{"compound": "orthorhombic CaZnSi", "space_group": "Cmcm", "method": "r2SCAN", "volume [Å³ per atom]": 21.0}
{"compound": "tetragonal ScAlN2", "space_group": "P4/mmm", "system": "biaxially strained by +2.4% in the (001) plane", "method": "HSE06", "volume [Å³ per atom]": 10.3}
{"compound": "monoclinic BaSr4O5", "space_group": "C2/m", "method": "r²SCAN+D4", "remark": "doubtful", "mean electron mass [electron masses]": 0.53}
{"compound": "tetragonal RhAl2In", "space_group": "I-4m2", "method": "vdW-DF2", "volume [Å³ per atom]": 17.8}
{"compound": "orthorhombic CdTiRuIr", "space_group": "Imm2", "method": "PBEsol", "volume [Å³ per atom]": 15.1}
{"compound": "trigonal Ti2Nb2VN5", "space_group": "P3m1", "method": "HSE06", "remark": "doubtful: it includes the strain energy of another functional's geometry", "energy of formation [eV per atom]": -1.32}
{"compound": "trigonal Ti5VCN5", "space_group": "P3m1", "method": "HSE06", "volume [Å³ per atom]": 9.3}
{"compound": "trigonal ZrV2S4Se2", "space_group": "P-3m1", "system": "biaxially strained by -0.75% in the (0001) plane", "method": "rVV10", "volume [Å³ per atom]": 20.6}
{"compound": "tetragonal Sr2PtZnN", "space_group": "P4/mmm", "method": "PBEsol", "bulk modulus [GPa]": 66}
{"compound": "orthorhombic TaW5", "space_group": "Cmmm", "method": "rev-vdW-DF2", "density of states within about 0.2 eV of the Fermi level [states/eV per atom]": 0.370}
{"compound": "tetragonal Hf2SnAs3", "space_group": "P-4m2", "system": "in the unit cell of Hf2GeAs3", "method": "r2SCAN", "remark": "doubtful", "resistivity times mean free path, ρλ (along c) [10⁻¹⁶ Ω m²]": 47.21}
{"compound": "hexagonal MgV4InN2", "space_group": "P-6m2", "method": "MS-B86bl", "volume [Å³ per atom]": 13.1}